DFT results

Ca3SiO (Imma), Ta replacing Ca (TaCa) (10-fold site), 1 in 18 by PET-OMat-S (machine-learned potential) => energy of substitution 3.56 eV
calcium lanthanum cobalt germanide CaLaCo4Ge4 (P4/mmm), Sr replacing La (SrLa), 1 in 4 by r²SCAN => energy of substitution 0.69 eV
α-PbO2-type tin dioxide, P replacing Sn (PSn), 1 in 8 by r²SCAN => energy of substitution 2.18 eV
CsCl-type VRu, Cu replacing vanadium (Cu_V), 1 in 16 by PBEsol => energy of substitution -0.34 eV
potassium calcium cadmium antimonide K2CaCdSb2 (P-4m2), Zn replacing Cd (ZnCd), 1 in 4 by vdW-DF-cx (remark: doubtful: it includes the strain energy of another functional's geometry) => energy of substitution 0.45 eV
SrGa2Se2Te2 (Cccm), Sb replacing Se (SbSe), 1 in 8 by PBEsol => energy of substitution 2.10 eV
ordered Cd0.5Hg0.5S (Pmc21), As replacing S (AsS) (site 2 of 2), 1 in 16 by r²SCAN => energy of substitution 2.04 eV
intermetallic Fe7Pt3Ni2 (P2/m), W replacing Fe (WFe) (site 4 of 5), 1 in 14 by PET-OMat-S (machine-learned potential) => energy of substitution 0.19 eV
intermetallic RuAl2 (Fddd), Tc replacing Ru (TcRu), 1 in 8 by r²SCAN => energy of substitution 0.98 eV
sudovikovite (platinum diselenide), Cd replacing Pt (CdPt), 1 in 9 by rev-vdW-DF2 => energy of substitution 0.57 eV
pyrite-type PdN2 (Pa-3), Lu substituting for Pd, 1 in 8 by SCAN (remark: doubtful: it includes the strain energy of another functional's geometry) => energy of substitution -3.52 eV
phenacite-type germanium nitride, Ta replacing Ge (TaGe), 1 in 12 by r²SCAN => energy of substitution -0.46 eV
lithium cobalt germanide LiCo6Ge6 (P-31m), Sb replacing Ge (SbGe) (site 3 of 3), 1 in 18 by PBEsol => energy of substitution -0.01 eV
Sr2FeAuO6 (R-3), Ca substituting for Sr, 1 in 6 by optPBE-vdW (remark: not the ground state; doubtful: it includes the strain energy of another functional's geometry) => energy of substitution 0.10 eV
ordered Cd0.5Hg0.5Se0.5Te0.5 (P-4m2), As replacing Te (AsTe) (next to 4 Hg), 1 in 8 by r²SCAN+D3(BJ)-ATM => energy of substitution 1.03 eV
ordered Mg0.2Zn0.8Te (I-4m2), Al replacing Zn (AlZn) (site 1 of 2), 1 in 12 by LDA (remark: doubtful: it includes the strain energy of another functional's geometry) => energy of substitution 1.01 eV